crystal	space group	system	method	remark	result
4H-CSi	P63mc, No. 186	O_C-O_i associate, 4H polytype, charge +1, spin 1/2, on the hexagonal site of C, about Cs symmetry	PBEsol on HSE06 geometries	this charge is never the stable one	sum of C atomic spin populations 0.24 electrons; sum of O atomic spin populations 0.11 electrons; sum of Si atomic spin populations 0.65 electrons
diamond cubic Si	-	C_i-N_i associate, charge 0, spin 1/2, about Cs symmetry	PBEsol on HSE06 geometries	-	sum of C atomic spin populations 0.35 electrons; sum of N atomic spin populations 0.00 electrons; sum of Si atomic spin populations 0.65 electrons